Calculated properties

Formula; Symmetry; Functional; Remark; ΔE_f [eV per atom]
Zr4RuRh; P4/mmm, no. 123; WC; -; -0.51
TiPdPtIn; F-43m, no. 216; r2SCAN+D3(BJ)-ATM+SOC; -; -0.72
LaZnAs; P6_3/mmc, no. 194; PBEsol; -; -0.86
ordered SrMnSn0.5Ge0.5; Imma, no. 74; PET-OMat-S (machine-learned potential); not the ground state; -0.26